Simulation summary

The band of the Si-O stretch of O bonded to Ir and Si (mixed with the rock of CH2 bonded to two C; 2 modes per cell) at the reacting site after the step O-H* + Ir(EtCp)(cod) → O-Ir(cod)* + EtCpH (cod = 1,5-cyclooctadiene) on alpha-cristobalite SiO2 (101) surface carrying 4.9 × 10¹⁴ single silanols/cm² (lateral cell size 1.6 nm²) was studied in rev-vdW-DF2 (remark: such values missed their lab check in r2SCAN+rVV10; the product may have lower forms), where its intensity-weighted mean harmonic frequency equals 985 cm-1.